Cl2O3 [P212121] was studied in r²SCAN+D4, where its volumetric mass density equals 2.24 g/cm³ and its formation energy ΔEcp relative to the most competing phases equals 227 meV/atom.

elemental silicon [P6122, no. 178] was studied in DFT-r2SCAN, where its volumetric mass density equals 2.13 g/cm³ and its formation energy ΔEcp relative to the most competing phases equals 73 meV/atom. Measurements on Si (Fd-3m) find a density of 2329 kg/m³, or 2.329 g/cm³ (293 K).

TmCuW2O8 [P-1, no. 2] was studied in DFT-r2SCAN, where its volumetric mass density equals 8.03 g/cm³ and its formation energy ΔEcp relative to the most competing phases equals 16 meV/atom.

Within DFT-r2SCAN, Sc2NbC2 [P-3m1, no. 164] is found to have a volumetric mass density of 4.71 g/cm³, a formation energy ΔEcp relative to the most competing phases of -33 meV/atom and a N(EF) of 0.35 per eV per atom.

Within DFT-PBE, CoBO3 [R-3c] is found to have a volumetric mass density of 4.87 g/cm³, a formation energy ΔEcp relative to the most competing phases of 89 meV/atom and an E_coh of 5.74 eV per atom.

Ti2NbZnAl6 [Cmmm, no. 65] (spin-restricted) was studied in DFT-r2SCAN, where its volumetric mass density equals 4.44 g/cm³, its E_coh equals 4.29 eV per atom and its N(EF) equals 0.416 per eV per atom.

Within DFT-r2SCAN, CrTiO(PO4) [C2/c, no. 15] is found to have a volumetric mass density of 3.86 g/cm³, a formation energy ΔEcp relative to the most competing phases of 114 meV/atom and an E_coh of 5.76 eV per atom.

Within DFT-r2SCAN, BaPbF6 [R-3] is found to have a volumetric mass density of 6.33 g/cm³, a formation energy ΔEcp relative to the most competing phases of -29 meV/atom and an E_coh of 4.23 eV per atom.